* Sr3Ga3Si in C2/m: r²SCAN mean Bader charge (Sr) 1.29 e, mean Bader charge (Ga) -0.95 e, mean Bader charge (Si) -1.02 e
* Ir1 Nb1 Zn1 in Cmcm: r²SCAN mean Bader charge (Nb) 1.45 e, mean Bader charge (Ir) -1.61 e, mean Bader charge (Zn) 0.16 e
* Ga1 La3 Pd12 in P4/mmm: r²SCAN mean Bader charge (La) 1.47 e, mean Bader charge (Pd) -0.42 e, mean Bader charge (Ga) 0.66 e
* Mg1 Pt1 in P4/mmm: r²SCAN mean Bader charge (Mg) 1.63 e, mean Bader charge (Pt) -1.63 e
* Al1 Cr1 Ga2 Se6 in C2/c: r²SCAN mean Bader charge (Ga) 1.11 e, mean Bader charge (Al) 2.23 e, mean Bader charge (Cr) 1.28 e, mean Bader charge (Se) -0.96 e
* Cs2Ag2VTe4 in C222: r2SCAN+rVV10 mean Bader charge (Cs) 0.78 e, mean Bader charge (Ag) 0.09 e, mean Bader charge (V) 1.19 e, mean Bader charge (Te) -0.73 e
* C18H32Cl2N2O4 in P-1: r2SCAN+rVV10 mean Bader charge (C) 0.29 e, mean Bader charge (H) 0.07 e, mean Bader charge (O) -1.21 e, mean Bader charge (N) -1.07 e, mean Bader charge (Cl) -0.27 e
* Cr2 Mo5 V5 in C2/m: r²SCAN mean Bader charge (V) 0.57 e, mean Bader charge (Mo) -0.53 e, mean Bader charge (Cr) -0.08 e
* B4 V1 W2 in Immm: r²SCAN mean Bader charge (V) 1.32 e, mean Bader charge (W) 0.78 e, mean Bader charge (B) -0.72 e
* Al2 Ba1 Se4 in I4/m: r2SCAN+rVV10 mean Bader charge (Ba) 1.57 e, mean Bader charge (Al) 2.23 e, mean Bader charge (Se) -1.51 e
* In2 N1 Sr4 in I41/amd: r²SCAN mean Bader charge (Sr) 1.29 e, mean Bader charge (In) -1.56 e, mean Bader charge (N) -2.04 e
* MgCu2In2 in P-3m1: r²SCAN mean Bader charge (Mg) 1.56 e, mean Bader charge (Cu) -0.76 e, mean Bader charge (In) -0.02 e